[AM05] GaNbHfC [P-6m2]: calculated band gap = 0.00 eV
[LDA] V₂FeTeS₅ [Cm]: density of states N(E) averaged over approximately EF ± 0.2 eV = 0.583 states/eV per atom, maximum local spin moment = 2.137 μB